| compound | space group | system | functional | remark | result | observed |
|---|---|---|---|---|---|---|
| Sr2BiTaO6 | Amm2 | - | DFT (r2SCAN) | - | density 4.732 g/cm³; mean distance to the nearest neighbour 2.034 Å; lattice constant a 7.748 Å; lattice constant b 6.144 Å; lattice constant c 9.746 Å; mean distance from the Sr site to its 11 nearest neighbours 3.239 Å | - |
| Cu2NiAl3 | P4/mmm, #123 | - | optPBE-vdW | - | energy of formation -0.33 eV/atom | - |
| VCrPt6 | P4/mmm | +1.5% biaxial strain in the (001) plane, other dimensions held | DFT (r2SCAN) | - | density of states within about 0.2 eV of the Fermi level 0.987 states/eV per atom; spin polarisation near the Fermi level 44.45 %; largest spin moment on one atom 3.436 μB; energy relative to the unstrained cell 11.03 meV/atom; mean in-plane stress, positive in tension 7.444 GPa | - |
| Au3Te6BrCl2 | P1, #1 | - | PET-OMat-S (machine-learned potential) | - | energy of formation -0.33 eV/atom | - |
| NbCo2 | P63/mmc, #194 | -4.5% biaxial strain in the (10-10) plane | AM05 | - | density of states within about 0.4 eV of the Fermi level 1.375 states/eV per atom; spin polarisation near the Fermi level -7.67 %; largest spin moment on one atom 0.707 μB | - |
| Sr4WSnO8 | P4/mmm, #123 | +4.5% uniaxial strain along [100] | DFT (r2SCAN) | - | volume 14.9 Å³/atom | - |
| InCuO | P21/m, #11 | - | SevenNet-0 (machine-learned potential) | doubtful: it relaxed to a cell whose proportions differ from the given one's by over 8% | bulk modulus 44 GPa | - |
| Ti2MoAl | P4/mmm, #123 | - | DFT (PBEsol) | - | lowest optical phonon at the zone centre (negative if imaginary) 175.4 cm⁻¹ | - |
| ZrS3 | Cmcm, #63 | - | HSE06+D3 | - | lattice constant a 5.120 Å; lattice constant b 18.53 Å; lattice constant c 3.621 Å; density 3.624 g/cm³; mean distance to the nearest neighbour 2.322 Å; shortest distance from Zr to its first shell of neighbours 2.595 Å | ZrS3 (monoclinic, P21/m): density 3.66 g/cm³ (298 K) |
| Hf3In | P63/mmc | - | MS1 | - | calculated band gap 0.00 eV | - |
| CsSbTe2 | R3m, #160 | +2.4% shear strain between [0001] and [11-20] | TASK | - | mean electron mass 0.20 m_e | - |
| NbRu2Fe | P4/mmm | - | DFT (PBEsol) | - | lowest optical phonon at the zone centre (negative if imaginary) 132.0 cm⁻¹ | - |
| TiNbN2 | P4/mmm, #123 | -0.8% biaxial strain in the (001) plane | hybrid DFT (HSE06) | - | volume 9.8 Å³/atom | - |
| Cu2CdSiS2Se2 | C2, #5 | - | DFT (PBEsol) | without LO-TO splitting | top optical phonon 478 cm-1 | - |
| Sn6CSe2 | C2/m, #12 | - | PET-OMat-S (machine-learned potential) | - | bulk modulus 32 GPa | - |
| In2B2PAs3 | Cm, #8 | +0.75% biaxial strain in the (010) plane | DFT (PBEsol) | - | volume 19.5 Å³/atom | - |
| PbB2S4 | I422, #97 | - | DFT (PBEsol) | - | lowest optical phonon at the zone centre (negative if imaginary) 41.07 cm⁻¹ | - |
| La3NiGa5 | P-62m | - | DFT (PBEsol) | - | density of states within about 0.2 eV of the Fermi level 0.692 states/eV per atom | - |
| TiMn4Mo | F-43m, #216 | - | hybrid DFT (HSE06) | without LO-TO splitting | top optical phonon 327 cm-1 | - |
| Cu3Bi | P63/mmc | - | PET-OMAD-S (machine-learned potential) | - | energy of formation 0.14 eV/atom | - |
| Ce2Ir3PdSi4 | P-4m2, #115 | at 7.5 GPa | DFT (r2SCAN) | doubtful: the average over energy may be far from the value at the Fermi level itself, and can even change the other way | density of states within about 0.2 eV of the Fermi level 0.778 states/eV per atom | - |
| HRhS2 | Pmn21, #31 | -0.8% biaxial strain in the (010) plane | r2SCAN+rVV10 | - | energy relative to the unstrained cell 1.220 meV/atom; mean in-plane stress, positive in tension -1.515 GPa | - |
| HfPt2 | I4/mmm, #139 | - | LAK | - | volume 17.8 Å³/atom | - |
| Co2Pt2PdMn2Ni | C2/m, #12 | - | DFT (r2SCAN) | - | density of states within about 0.2 eV of the Fermi level 0.501 states/eV per atom; spin polarisation near the Fermi level -38.45 %; shear modulus (Hill average) 80.26 GPa; Young's modulus (Hill average) 209.3 GPa; largest spin moment on one atom 3.967 μB; Poisson's ratio (Hill average) 0.304 | - |